Simulation summary

When InBN₂ [R3m] (at 2 GPa) is calculated with DFT-PBE, the calculated minimum vertical band gap is 0.796 eV.